Computed values

With SevenNet-l3i5 (machine-learned potential), we obtain for Cr6 Fe1 Ni1 (space group Pm-3) an isotropic shear modulus μ (Hill approximation) of 68.18 GPa, an E<sub>Hill</sub> of 186.6 GPa, an elastic stiffness coefficient c<sub>11</sub> of 346.9 GPa, an elastic stiffness coefficient c<sub>12</sub> of 181.3 GPa, an elastic stiffness coefficient c<sub>44</sub> of 59.86 GPa and a Poisson's ratio from the Hill-averaged bulk and shear moduli of 0.368.

With PET-MAD-S 1.6 (machine-learned potential), we obtain for Cs1 F6 Rb1 Zr1 (space group P-3m1) (P-3m1 order with 0% unlike pairs) an average volume per atom of 18.4 Å3/atom.

Calculations on ordered Mg<sub>0.75</sub>Zn<sub>0.25</sub>O (space group C2/m) (-1.2% biaxial strain in the (001) plane) with vdW-DF-C09 yield a m<sub>e</sub>* of 0.31 m₀.

With DFT-LDA, we obtain for zinc-blende ZnSe (space group F-43m) a theoretical density of 5.517 g/cm3, an average nearest-neighbor distance of 2.416 angstrom, a cell length a of 5.581 angstrom and a mean bond length between the Se site and its 4 nearest neighbours of 2.416 angstrom. Experimentally, ZnSe (F-43m) has a density of 5.27 g/cm³ (Irtran 4) and a = 5.668 Å (sphalerite, 298 K).

With GGA-PBE, we obtain for Ho1 Ni10 Si2 (space group P4/nmm) a formation energy of -0.44 eV/atom.

Calculations on Sr2ZrSnO6 (space group I4/m) with optB88-vdW yield a m<sub>e</sub>* of 0.47 m₀.

With GGA-PBEsol, we obtain for a nanosheet of Nb1 Se2 a N(E) within ~0.2 eV of E<sub>F</sub> of 0.697 states/eV per atom.

With GGA-PBEsol, we obtain for Co3 Fe2 Ni3 (space group Pmmm) a formation energy of -0.04 eV/atom.

With GFN1-xTB (tight binding), we obtain for AlB5P6 (space group Amm2) (at 1 GPa) a N(E) within ~0.4 eV of E<sub>F</sub> of 0.099 states/eV per atom.

Calculations on a nanosheet of Cl2 Co1 with HSE yield an electron affinity χ of 3.93 eV.

Calculations on Ag1 W4 (space group I4/mmm) with GGA-PBEsol yield a calculated energy band gap of 0.00 eV.

Calculations on ZrMoN2 (space group P3m1) with PET-OMAD-S (machine-learned potential) yield a formation energy of -1.02 eV/atom.